## La2ScAg (space group P4mm, #99), neutral Sc on the Ag site, 32-atom cell, μi = μi(pure element)
hybrid DFT (HSE06) results
remark: doubtful: it includes the strain energy of another functional's geometry
defect formation energy: 0.97 eV

## Cs2RbI3 (100) surface (space group Immm, #71), 8.0 Å thin film
DFT (PBEsol) results
specific surface energy: 0.17 J m⁻²

## 3R-GaSe, Ru-on-Ga substitution (site 2 of 2), substituted fraction x = 1/14
r2SCAN+D3(BJ) results
total spin magnetic moment of the cell: 1 Bohr magnetons
maximum atom-resolved spin moment: 0.628 Bohr magnetons

## Cu4Zn2Ge2S4Te3Se (space group P1, #1)
hybrid DFT (HSE06) results
V/N: 22.2 Å³/atom